DFT results

lithium osmate (R-3c, rhombohedral) / r2SCAN+rVV10 / electronic DOS in a window of about ±0.2 eV centered on the Fermi energy 0.516 states/eV per atom